Within MACE-MPA-0 (machine-learned potential), the (010) surface of YbZrSi2 (space group Amm2) (8.2 Å film) is found to have an E$_{surf}$ of 1.5 J/m^2.

A (001)-oriented surface of monoclinic TiGeSi (space group No. 15) (6.5 Å film) was studied in GGA-PBE, where its E$_{surf}$ equals 1.7 J/m^2.

Within PET-OMat-S (machine-learned potential), the (11-20) surface of InGaNAs (space group R3m) (3.6 Å film) is found to have an E$_{surf}$ of 0.0 J/m^2.

Within GGA-PBEsol, a (11$\bar{2}$0)-oriented surface of rhombohedral CuNbO$_{3}$ (space group No. 167) (10.3 Å film) is found to have an E$_{surf}$ of 0.7 J/m^2.

Within GGA-PBEsol, a (10$\bar{1}$0)-oriented surface of trigonal Hf$_{2}$ZrCN$_{2}$ (space group No. 164) (5.6 Å film) is found to have an E$_{surf}$ of 3.1 J/m^2.

Within PET-MAD-S 1.6 (machine-learned potential), the (11-20) surface of TiTa3C3 (space group R3m) (7.7 Å film) is found to have an E$_{surf}$ of 3.7 J/m^2.

A (010)-oriented surface of orthorhombic CaZn$_{3}$O$_{4}$ (space group No. 38) (7.8 Å film) was studied in GGA-PBEsol (remark: doubtful: the cell's symmetry or starting geometry may have kept it from a lower structure), where its E$_{surf}$ equals 2.4 J/m^2.

Within GGA-PBE, a (110)-oriented surface of Nowotny–Juza LiCdAs (8.9 Å film) is found to have an E$_{surf}$ of 0.5 J/m^2.

Within GGA-PBE, a (11$\bar{2}$0)-oriented surface of trigonal ordered Mg$_{0.5}$Cd$_{0.25}$Zn$_{0.25}$S (space group No. 156) (8.1 Å film) is found to have an E$_{surf}$ of 0.4 J/m^2.

A (001)-oriented surface of tetragonal Li$_{4}$RhH$_{4}$ (space group No. 87) (6.1 Å film) was studied in SevenNet-0 (machine-learned potential), where its E$_{surf}$ equals 0.4 J/m^2.

Within GGA-PBEsol, a (001)-oriented surface of orthorhombic ThRu$_{2}$B$_{2}$ (space group No. 70) (7.5 Å film) is found to have an E$_{surf}$ of 2.5 J/m^2.

A (100)-oriented surface of tetragonal BiCuSeO (space group No. 129) (7.7 Å film) was studied in PET-OMAD-S (machine-learned potential), where its E$_{surf}$ equals 0.5 J/m^2.

Within r2SCAN meta-GGA, a (010)-oriented surface of monoclinic BaSnS$_{2}$ (space group No. 14) (6.0 Å film) (remark: doubtful: it includes the strain energy of another functional's geometry) is found to have an E$_{surf}$ of 0.2 J/m^2.

The (11-20) surface of TaNb3Mo2 (space group P-3m1) (9.1 Å film) was studied in DFT-LDA (remark: doubtful: it includes the strain energy of another functional's geometry), where its E$_{surf}$ equals 2.8 J/m^2.

A (100)-oriented surface of tetragonal zirconium(IV) oxide (space group No. 137) (3.6 Å film) was studied in PW91 (remark: doubtful: it includes the strain energy of another functional's geometry), where its E$_{surf}$ equals 0.9 J/m^2. As measured, ZrO2 (tetragonal, P42/nmc) has a mean surface energy of 0.9 J/m² (nanostructure, surface enthalpy, nanocrystalline samples, area from XRD crystallite size, oxide melt solution calorimetry).

Within rigid-ion Morse (force field), a (010)-oriented surface of orthorhombic ordered Sn$_{0.5}$Ge$_{0.5}$O$_{2}$ (space group No. 65) (6.6 Å film) is found to have an E$_{surf}$ of 1.8 J/m^2.

A (010)-oriented surface of orthorhombic HfTiN (space group No. 65) (7.5 Å film) was studied in AM05 (remark: doubtful: it includes the strain energy of another functional's geometry), where its E$_{surf}$ equals 2.9 J/m^2.

Within PET-OMAD-S (machine-learned potential), a (110)-oriented surface of orthorhombic Li$_{3}$PS$_{2}$Se$_{2}$ (space group No. 42) (14.4 Å film) is found to have an E$_{surf}$ of 0.3 J/m^2.

Within GGA-PBE, a (001)-oriented surface of vanadium(IV) oxide(R) (4.3 Å film) is found to have an E$_{surf}$ of 1.4 J/m^2.

A (010)-oriented surface of orthorhombic GdScSi$_{2}$ (space group No. 38) (12.5 Å film) was studied in PET-OMat-S (machine-learned potential), where its E$_{surf}$ equals 1.4 J/m^2.

The (001) surface of Ruddlesden-Popper Ba2SnO4 (space group I4/mmm) (6.6 Å film) was studied in MACE-MPA-0 (machine-learned potential), where its E$_{surf}$ equals 0.5 J/m^2.

Within GGA-PBEsol, a (010)-oriented surface of orthorhombic TiPtNiAl$_{3}$ (space group No. 38) (5.8 Å film) is found to have an E$_{surf}$ of 1.9 J/m^2.

A (11$\bar{2}$0)-oriented surface of trigonal Sc$_{2}$CS (space group No. 156) (5.6 Å film) was studied in GGA-PBE (remark: doubtful: it includes the strain energy of another functional's geometry), where its E$_{surf}$ equals 0.8 J/m^2.

The (11-20) surface of Zn2SeTe (space group R3m) (8.3 Å film) was studied in GGA-PBEsol, where its E$_{surf}$ equals 0.3 J/m^2.

Within GGA-PBE, a (001)-oriented surface of B27 titanium monosilicide (12.3 Å film) (remark: doubtful: it includes the strain energy of another functional's geometry) is found to have an E$_{surf}$ of 2.4 J/m^2.

A (010)-oriented surface of orthorhombic TiMo (space group No. 65) (16.4 Å film) was studied in PET-OMat-S (machine-learned potential), where its E$_{surf}$ equals 1.9 J/m^2.

Within WC, a (100)-oriented surface of orthorhombic ordered In$_{0.5}$Ga$_{0.5}$S (space group No. 31) (9.4 Å film) (remark: doubtful: it includes the strain energy of another functional's geometry) is found to have an E$_{surf}$ of 0.7 J/m^2.

A (010)-oriented surface of monoclinic ordered Ge$_{0.5}$Si$_{0.5}$P (space group No. 8) (5.2 Å film) was studied in GGA-PBEsol, where its E$_{surf}$ equals 1.1 J/m^2.

Within GGA-PBEsol, the (110) surface of IrCoAl2 (space group Fm-3m) (8.3 Å film) is found to have an E$_{surf}$ of 2.3 J/m^2.

The (11-20) surface of SnGe4C (space group P3m1) (7.8 Å film) was studied in optB88-vdW (remark: doubtful: it includes the strain energy of another functional's geometry), where its E$_{surf}$ equals 0.5 J/m^2.

Within r²SCAN+rVV10, the (010) surface of NbWSi4 (space group Cmmm) (8.0 Å film) (remark: doubtful: it includes the strain energy of another functional's geometry) is found to have an E$_{surf}$ of 2.4 J/m^2.

Within GGA-PBEsol, a (100)-oriented surface of orthorhombic WTiO$_{4}$ (space group No. 31) (4.3 Å film) is found to have an E$_{surf}$ of 1.6 J/m^2.